Computed values

[r²SCAN] BeY4Br5 [C2/m, monoclinic]: total magnetic moment per atom = 0.00 Bohr magnetons per atom
[HSE06+D3] In11BiY12S36 [Pm, monoclinic]: total magnetic moment per atom = 0.00 Bohr magnetons per atom
[r2SCANh] Ca32HfTi7N32 [P1]: total magnetic moment per atom = 0.00 Bohr magnetons per atom
[r²SCAN] V2TiC3 [Immm, orthorhombic]: total magnetic moment per atom = 0.00 Bohr magnetons per atom
[r²SCAN] Rh2Mg3Gd4 [P2/m, monoclinic]: total magnetic moment per atom = 0.00 Bohr magnetons per atom
[r²SCAN] Hg2Pd6B [Fm-3m, cubic]: total magnetic moment per atom = 0.00 Bohr magnetons per atom
[GGA-PBEsol] Pa15SnN16 [Im-3m]: total magnetic moment per atom = 0.00 Bohr magnetons per atom
[r²SCAN] InGa7O12 [P-1]: total magnetic moment per atom = 0.00 Bohr magnetons per atom
[HSE] ReFeCaO6 [Pc, monoclinic]: total magnetic moment per atom = 0.00 Bohr magnetons per atom
[r2SCAN0] Ruddlesden-Popper ZrBa2O4 [I4/mmm, tetragonal]: total magnetic moment per atom = 0.00 Bohr magnetons per atom
[r2SCAN+U] RaMoAs2O8 [C2/m, monoclinic]: total magnetic moment per atom = 0.00 Bohr magnetons per atom
[r²SCAN] Ru15B24P [P3m1, trigonal]: total magnetic moment per atom = 0.00 Bohr magnetons per atom
[r²SCAN] SnIn2MgO6 [R3, rhombohedral]: total magnetic moment per atom = 0.00 Bohr magnetons per atom
[r²SCAN] Co6Fe [I4/mmm, tetragonal]: total magnetic moment per atom = 2.05 Bohr magnetons per atom
[r2SCAN+rVV10] GdO3N [Cmme, orthorhombic]: total magnetic moment per atom = 0.00 Bohr magnetons per atom
[r2SCAN+D4] BO48H16N15Xe16F32 [Cm, monoclinic]: total magnetic moment per atom = 0.00 Bohr magnetons per atom
[r²SCAN] In2SnO5 [Pnma]: total magnetic moment per atom = 0.00 Bohr magnetons per atom
[r²SCAN] V24InBi7O72 [C2, monoclinic]: total magnetic moment per atom = 0.00 Bohr magnetons per atom
[r²SCAN] ZrP2 (zirconium diphosphide) [Pnma, orthorhombic]: total magnetic moment per atom = 0.00 Bohr magnetons per atom
[r²SCAN] Ga2YGdO6 [Pmc2_1, orthorhombic]: total magnetic moment per atom = 0.00 Bohr magnetons per atom
[r2SCAN+rVV10] ZrK2I6 [R-3, rhombohedral]: total magnetic moment per atom = 0.00 Bohr magnetons per atom
[r2SCAN+rVV10] Sn23FeGe8Te32 [Cm, monoclinic]: total magnetic moment per atom = 0.00 Bohr magnetons per atom
[DFT-LDA] Pt7Ru [Fm-3m, cubic]: total magnetic moment per atom = 0.00 Bohr magnetons per atom
[r²SCAN] IrFe3Sc2 [R-3m, rhombohedral]: total magnetic moment per atom = 1.10 Bohr magnetons per atom
[optB86b-vdW] α-PtO2 [P-3m1]: total magnetic moment per atom = 0.00 Bohr magnetons per atom
[r²SCAN] Zr4BiTe3 [Pmmn, orthorhombic]: total magnetic moment per atom = 0.00 Bohr magnetons per atom
[r2SCANh] BeCAs2 [I-42d]: total magnetic moment per atom = 0.00 Bohr magnetons per atom
[r2SCAN+rVV10] ordered Hf0.75Zr0.25O2 [I-42m, tetragonal]: total magnetic moment per atom = 0.00 Bohr magnetons per atom
[r²SCAN] Ir17CoMg36 [P4/mmm, tetragonal]: total magnetic moment per atom = 0.00 Bohr magnetons per atom
[HSE] AlBi3O6 [Cmc2_1, orthorhombic]: total magnetic moment per atom = 0.00 Bohr magnetons per atom
[r2SCAN+rVV10] CuGdSb2 [P4/nmm, tetragonal] (remark: the magnetic order is undecided): total magnetic moment per atom = 0.00 Bohr magnetons per atom
[r2SCAN+rVV10] TaPdPt2 [Pmmn]: total magnetic moment per atom = 0.00 Bohr magnetons per atom